Computed values

| compound | case | method | remark | result |
|---|---|---|---|---|
| Nb2O5 glass | one Kr atom, transition state at a single cell's bottleneck: centre to nearest atom of the empty glass 1.54 Å, shortest guest–glass separation Kr···O 2.62 Å | r²SCAN+rVV10 | a learned potential made the glass; bonds of the glass change; the gas only turns or shifts at the saddle | Bader charge on Kr 0.03 e; maximum host-atom displacement 1.53 Å; deformation energy of the glass 2.00 eV; strain energy remaining after removal of the gas 0.20 eV |
| a-Si:H with 10 at.% H (H12Si108 model) | one Kr atom, at one cell's bottleneck, in a ring of 11 Si atoms, centred 0.69 Å from the nearest atom of the undisturbed glass, closest contact Kr to H 2.38 Å, at the transition state | r²SCAN+rVV10 | a learned potential made the glass | Bader charge on Kr -0.05 e; maximum host-atom displacement 1.73 Å; deformation energy of the glass 1.90 eV |